1. MoCs$_2$Br$_6$ in Fm$\bar{3}$m, no. 225, In$_{\mathrm{Mo}}$, 1 in every 4 substituted: HSE06 hybrid DFT net spin moment of the cell 5 μB, largest spin moment on one atom 1.534 μB
2. famatinite (Cu$_3$SbS$_4$), Co$_{\mathrm{Sb}}$, 1 in every 4 substituted: r2SCAN meta-GGA (remark: doubtful) net spin moment of the cell 1.354 μB
3. In$_4$NAs$_3$ in P$\bar{4}$m2, no. 115, neutral V$_{\mathrm{In}}$ (next to 2 N), supercell size: 32 atoms: r2SCAN+rVV10 (remark: doubtful: the moment doesn't fit the electron count, so bands are partly filled on this k-mesh) net spin moment of the cell 1.766 μB, largest spin moment on one atom 0.786 μB
4. AlInCu$_2$O$_4$ in Imm2, no. 44, Mg$_{\mathrm{Al}}$, 1 in every 4 substituted: DFT (PBEsol) net spin moment of the cell 1 μB, largest spin moment on one atom 0.115 μB
5. InBiO$_3$ in Pnma, no. 62, Cd$_{\mathrm{Bi}}$, 1 in every 8 substituted: r2SCAN+D3(BJ)-ATM net spin moment of the cell 1 μB, largest spin moment on one atom 0.065 μB
6. FeTl$_3$Cl$_5$ in Fmmm, no. 69, Mn$_{\mathrm{Tl}}$ (9-fold site), 1 in every 12 substituted: PBEsol+SOC net spin moment of the cell 19.99 μB, largest spin moment on one atom 4.258 μB, largest orbital moment on one atom, in size 0.181 μB
7. Al$_4$Ga$_4$As$_7$Sb in Cm, no. 8, neutral V$_{\mathrm{Al}}$ (site 4 of 4), supercell size: 32 atoms: r2SCAN+rVV10 net spin moment of the cell 1.087 μB, largest spin moment on one atom 0.283 μB
8. AmRbCO$_5$ in P6$_3$/mmc, no. 194, neutral V$_{\mathrm{C}}$, supercell size: 48 atoms: LDA+U net spin moment of the cell 20 μB, largest spin moment on one atom 3.306 μB
9. TaK$_7$As$_4$ in Pmn2$_1$, no. 31, neutral V$_{\mathrm{K}}$ (9-fold site), supercell size: 24 atoms: r2SCAN meta-GGA net spin moment of the cell 1 μB, largest spin moment on one atom 0.181 μB
10. HCrO$_2$ in Pc, no. 7, Ni$_{\mathrm{Cr}}$, 1 in every 12 substituted: BEEF-vdW (remark: doubtful: the moment doesn't fit the electron count, so bands are partly filled on this k-mesh) net spin moment of the cell 0.861 μB, largest spin moment on one atom 2.790 μB
11. TiZrHf$_2$O$_8$ in P$\bar{4}$2m, no. 111, neutral V$_{\mathrm{Hf}}$, supercell size: 24 atoms: DFT (PBEsol) net spin moment of the cell 4 μB, largest spin moment on one atom 0.331 μB
12. Y3Sc3In2N8 in Pm, Hg substituting for In (site 1 of 2), 1 in 4: HSE06 hybrid DFT (remark: doubtful) net spin moment of the cell 0.500 μB, largest spin moment on one atom 0.072 μB